First-principles data

| compound | symmetry | method | remark | mixing energy relative to BaTa2S6 and BaTa2Se6 in the C2/m structure [meV/atom] |
|---|---|---|---|---|
| BaS3Se3Ta2 | Cm | LDA | doubtful: it includes the strain energy of another functional's geometry | -17.54 |
| BaSSe5Ta2 | Cm | optB88-vdW | doubtful: it includes the strain energy of another functional's geometry | 1.740 |